Calculated properties

Task: estimate the r2SCAN result for Mg2Pd5Si in Pbam.
Answer: rigidity modulus 59 GPa and tensile modulus 156 GPa

Task: estimate the r2SCAN result for Nd11Se8S8 in No. 81.
Answer: rigidity modulus 33 GPa and tensile modulus 86 GPa

Q: What does r2SCAN give for L21 Co2MnAl?
A: The rigidity modulus is 118 GPa and the tensile modulus is 296 GPa.

Task: estimate the r2SCAN result for CaV2O6 in C2/m.
Answer: rigidity modulus 29 GPa and tensile modulus 68 GPa

Task: estimate the PBEsol result for Y5TaN6 in C2/m.
Answer: rigidity modulus 143 GPa and tensile modulus 346 GPa

Task: estimate the r2SCAN result for YScMg7Sn in No. 123.
Answer: rigidity modulus 21 GPa and tensile modulus 55 GPa

Q: What does r2SCAN give for TlVO3 in P21/m?
A: The rigidity modulus is 19 GPa and the tensile modulus is 46 GPa.

Task: estimate the r2SCAN result for Li4CoNi2CuSn4 in No. 11.
Answer: rigidity modulus 38 GPa and tensile modulus 96 GPa

Q: What does r2SCAN give for Mg2WMoN4 in No. 57?
A: The rigidity modulus is 208 GPa and the tensile modulus is 496 GPa.

Task: estimate the r2SCAN result for Ni12Si3As in No. 229.
Answer: rigidity modulus 111 GPa and tensile modulus 288 GPa

Q: What does r2SCAN give for Al23VTe12S24 in P1?
A: The rigidity modulus is 22 GPa and the tensile modulus is 53 GPa.

Task: estimate the r2SCAN result for Ta4W3C6 in No. 146.
Answer: rigidity modulus 206 GPa and tensile modulus 514 GPa

Q: What does r2SCAN+rVV10 give for La2O in No. 123?
A: The rigidity modulus is 32 GPa and the tensile modulus is 84 GPa.

Task: estimate the r2SCAN+D4 result for Li2Bi2GaO5(OH)5 in No. 1.
Answer: rigidity modulus 28 GPa and tensile modulus 74 GPa

Q: What does r2SCAN+rVV10 give for KIn(SH)3 in No. 148?
A: The rigidity modulus is 6 GPa and the tensile modulus is 16 GPa.

Q: What does r2SCAN+rVV10 give for CsHfSbTe in R3m?
A: The rigidity modulus is 22 GPa and the tensile modulus is 55 GPa.

Q: What does PBEsol give for Hf3NiPt2InSnSb in Imm2?
A: The rigidity modulus is 70 GPa and the tensile modulus is 180 GPa.

Task: estimate the r2SCAN result for Ca2NiAl4Si2 in No. 139.
Answer: rigidity modulus 54 GPa and tensile modulus 131 GPa

Q: What does r2SCAN+rVV10 give for CsPt2Te3 in No. 166?
A: The rigidity modulus is 15 GPa and the tensile modulus is 38 GPa.

Task: estimate the r2SCAN+rVV10 result for KNaLi2Ge12P12 in No. 6.
Answer: rigidity modulus 22 GPa and tensile modulus 53 GPa

Task: estimate the r2SCAN result for Na2GeO3 in C2/m.
Answer: rigidity modulus 78 GPa and tensile modulus 191 GPa

Task: estimate the r2SCAN result for Sc6Ta3C8Br in No. 164.
Answer: rigidity modulus 96 GPa and tensile modulus 242 GPa

Q: What does r2SCAN+rVV10 give for TlCrTe2 in No. 166?
A: The rigidity modulus is 23 GPa and the tensile modulus is 59 GPa.

Task: estimate the r2SCAN result for PbMg11Te12 in No. 156.
Answer: rigidity modulus 10 GPa and tensile modulus 26 GPa

Task: estimate the r2SCAN result for Nd2ThPt2 in R-3.
Answer: rigidity modulus 14 GPa and tensile modulus 40 GPa

Q: What does r2SCAN give for Ga7TcSi8O28 in No. 1?
A: The rigidity modulus is 67 GPa and the tensile modulus is 171 GPa.

Q: What does r2SCAN give for Pr2O2Te in No. 139?
A: The rigidity modulus is 37 GPa and the tensile modulus is 96 GPa.

Task: estimate the r2SCAN+rVV10 result for SrAg2SiS4 in No. 23.
Answer: rigidity modulus 21 GPa and tensile modulus 56 GPa

Q: What does r2SCAN give for SiSe2 in No. 122?
A: The rigidity modulus is 3 GPa and the tensile modulus is 8 GPa.

Q: What does r2SCAN give for Ti5HgB8 in No. 187?
A: The rigidity modulus is 148 GPa and the tensile modulus is 360 GPa.

Q: What does r2SCAN+U give for Ca2MgV4Si8O22F2 in C2/m?
A: The rigidity modulus is 54 GPa and the tensile modulus is 132 GPa.

Q: What does PBEsol give for Ti5Ga2 in No. 11?
A: The rigidity modulus is 67 GPa and the tensile modulus is 170 GPa.